Compound	Space group	System	lab value	Method	Remark	Result
Ta2WMn	Fm-3m	Cr substituting for W, 12.5% Cr	-	GAM	-	density of states within about 0.4 eV of the Fermi level 0.705 states/eV per atom
TiTa$_{2}$NbC$_{4}$(110) surface	P4mm, #99	8.8 Å film	-	HSEsol	-	calculated band gap 0.0 eV
HfTi$_{2}$C$_{3}$(110) surface	I4/mmm, #139	13.3 Å film	-	HSEsol	doubtful: it includes the strain energy of another functional's geometry	surface energy 1.9 J/m2
CaMnF$_{6}$	R-3, #148	neutral interstitial Mn (Mn$_\text{i}$), 32-atom cell, from the pure elements	-	r2SCAN	-	formation energy -2.4 eV
ordered Ge$_{1.5}$Si$_{2.5}$C$_{3}$	P1, #1	-	-	r2SCAN	-	density of states within about 0.4 eV of the Fermi level 0.102 states/eV per atom
Cd$_{2}$HgTe$_{3}$(100) surface	Pmn2$_{1}$, #31	6.9 Å film	-	HSE06	-	calculated band gap 1.9 eV
beta-MoSi$_{2}$	P6$_{2}$22, #180	-	-	SCAN	-	calculated widest gap near the Fermi level 0.252 eV; calculated gap between filled and empty levels 0.252 eV
PtCo$_{3}$Rh$_{2}$Al$_{6}$	Amm2, #38	-	-	PET-OMat-S (machine-learned potential)	-	transverse speed of sound in a polycrystal 2.609 km/s; elastic Debye temperature 373.3 K
Y3CuAl5	P-62m	-	-	PET-MAD-S 1.6 (machine-learned potential)	-	shear modulus (Hill average) 50.90 GPa; Young's modulus (Hill average) 123.5 GPa; elastic constant C11 126.7 GPa; elastic constant C12 41.86 GPa; elastic constant C13 47.96 GPa; elastic constant C33 117.3 GPa
YGa$_{6}$	P4/nbm, #125	-	-	PET-OMAD-S (machine-learned potential)	-	formation energy -0.3 eV/atom
Ir$_{4}$InSe$_{8}$	I-4m2, #119	neutral interstitial In (In$_\text{i}$), 26-atom cell	-	r²SCAN-L	-	density of states within about 0.4 eV of the Fermi level 0.150 states/eV per atom
Ir$_{3}$Co	R-3m, #166	-	-	PBEsol	-	density of states within about 0.2 eV of the Fermi level 1.028 states/eV per atom; mean Fermi velocity 5.071 10⁵ m/s; spin polarisation near the Fermi level -12.67 %; largest spin moment on one atom 1.508 μB
PdTl$_{2}$(101) surface	I4/mcm, #140	8.7 Å film	bulk PdTl2 (C16, I4/mcm): band gap 0 eV (a metal, no gap)	HSEsol+SOC	-	calculated band gap 0.0 eV
SnPbHgO$_{2}$Cl$_{2}$	Cm, #8	-	-	MACE-MPA-0 (machine-learned potential)	-	volume 23 Å³/atom
CuAl$_{5}$	P4/mmm, #123	Zn incorporated on the Al sublattice (Zn$_\text{Al}$) (site 1 of 3), 1 in 20	-	LDA	doubtful: it includes the strain energy of another functional's geometry	substitution energy 0.0 eV
TaFePt$_{2}$(100) surface	I4/mmm, #139	7.7 Å film	-	r2SCAN	-	magnetic moment 0.7 μB/atom
La$_{2}$AgCu$_{3}$As$_{4}$	P-4m2, #115	neutral Cu vacancy (V$_\text{Cu}$) (4-fold site), 30-atom cell	-	r²SCAN+D3(BJ)-ATM	-	density of states within about 0.4 eV of the Fermi level 0.184 states/eV per atom
MgHf$_{2}$In$_{3}$(110) surface	P4/mmm, #123	4.4 Å film	-	PBEsol	-	surface energy 1.2 J/m2
ZrNi$_{2}$Si$_{2}$	I4/mmm, #139	Zn incorporated on the Ni sublattice (Zn$_\text{Ni}$), 1 in 10	-	r2SCAN	-	lattice constant a 3.746 Å; lattice constant c 9.768 Å; mean distance from the doped site to its 4 nearest neighbours 2.369 Å; change in volume per atom 1.077 %
Ti$_{2}$GeO$_{6}$	P4$_{2}$/mnm, #136	-	-	HSE06	-	calculated smallest direct gap 3.024 eV
rock-salt SrO	Fm-3m, #225	Ce incorporated on the Sr sublattice (Ce$_\text{Sr}$), 1 in 16	-	PBEsol	doubtful	substitution energy 0.5 eV
Sc$_{2}$ZnAl$_{3}$	R-3m, #166	Lu incorporated on the Sc sublattice (Lu$_\text{Sc}$), 1 in 8	-	r2SCAN	-	substitution energy 0.1 eV
YSc3In2N6	Pm	Pb substituting for In (site 2 of 2), 1 in 4	-	HSE06	-	calculated widest gap near the Fermi level 1.521 eV; calculated gap between filled and empty levels 0.000 eV
Fe5Ni7	C2/m	(100) surface, 5.3 Å film	-	PBEsol	-	density of states within about 0.2 eV of the Fermi level 1.149 states/eV per atom; spin polarisation near the Fermi level -67.51 %; largest spin moment on one atom 2.972 μB
Mg2BiO4	I41/amd	neutral Mg vacancy, 28-atom cell	-	r²SCAN+SOC	-	density of states within about 0.4 eV of the Fermi level 0.169 states/eV per atom
RhPCl$_{2}$	-	As incorporated on the P sublattice (As$_\text{P}$) in a sheet, 1 in 9	-	MS1	doubtful	electron affinity 4.8 eV
RhAg$_{8}$	I4/mmm, #139	neutral Ag vacancy (V$_\text{Ag}$) (next to 10 Ag and 2 Rh), 27-atom cell, Rh-rich	-	HSE06	doubtful: it includes the strain energy of another functional's geometry	formation energy 1.2 eV
Sc$_{4}$PdGa$_{3}$	P4/mmm, #123	-	-	PET-OMat-S (machine-learned potential)	-	lowest optical phonon at the zone centre (negative if imaginary) 73.56 cm⁻¹
In$_{6}$NPAs$_{4}$	Pm, #6	neutral interstitial As (As$_\text{i}$), 24-atom cell	-	MS1	-	calculated gap between filled and empty levels 0.000 eV
CrNiGe	Cmcm	neutral Ge-on-Cr antisite, 24-atom cell, from the pure elements	-	HSE06	doubtful: it includes the strain energy of another functional's geometry	formation energy 2.1 eV
CrCo$_{2}$Ga	P4/mmm, #123	-	-	r2SCAN	-	lattice constant a 2.582 Å; lattice constant c 6.637 Å
Zn$_{6}$S$_{5}$Te(100) surface	C2, #5	11.6 Å film	-	HSE06	-	surface energy 0.5 J/m2